GGA-PBEsol predicts that orthorhombic CdZn3S3O (space group Amm2, orthorhombic) (remark: doubtful: the gap is so narrow that the bands may be inverted) has a CBM effective mass of 0.12 m_0.
GGA-PBEsol gives In2Sc3AlN6 (space group Cm) (remark: doubtful) a CBM effective mass of 0.51 m_0.
GGA-PBE predicts that orthorhombic lanthanum orthoantimonate (space group Pbcn, orthorhombic) has a CBM effective mass of 0.55 m_0.
LDA gives LuGaAl2O6 (space group R3) a CBM effective mass of 0.38 m_0.
r²SCAN+D3(BJ) gives rhombohedral TiSn2S3Se3 (space group R3, rhombohedral) (remark: doubtful: the gap is so narrow that the bands may be inverted) a CBM effective mass of 0.55 m_0.
GGA-PBEsol predicts that triclinic Sn2SiGeO8 (space group P1, triclinic) has a CBM effective mass of 0.43 m_0.
WC predicts that CdAlGaS4 (space group C2) has a CBM effective mass of 0.23 m_0.
PBE+D3(BJ) gives an atomically thin sheet of monoclinic SnPtS2Se2 (space group Pm, monoclinic) (2 ML) (remark: doubtful) a CBM effective mass of 1.04 m_0.
LDA predicts that a sheet of Sb2SeTe2 (space group Pm) (2 layers) has a CBM effective mass of 0.09 m_0.
LDA predicts that Sc3Al2N5 (space group Immm) (remark: doubtful) has a CBM effective mass of 0.34 m_0.
SCAN gives KSbSe2 (space group P2/c) a CBM effective mass of 0.39 m_0.
TPSS gives trigonal B6N3AsP2 (space group P31m, trigonal) (remark: doubtful: the gap is so narrow that the bands may be inverted) a CBM effective mass of 0.57 m_0.
r²SCAN gives orthorhombic Sr3ZrHfTiO9 (space group Amm2, orthorhombic) a CBM effective mass of 0.80 m_0.
GGA-PBEsol gives orthorhombic HfSnS4 (space group Imma, orthorhombic) a CBM effective mass of 0.26 m_0.
GGA-PBEsol gives triclinic Sn6MgZnO8 (space group P1, triclinic) a CBM effective mass of 0.46 m_0.
LDA gives monoclinic SnHfGeSiO8 (space group P2, monoclinic) a CBM effective mass of 0.31 m_0.